Task: estimate the PBEsol result for TiKOSe in Pmm2 (-1.5% (100) biaxial strain).
Answer: volume 23 Å^3/atom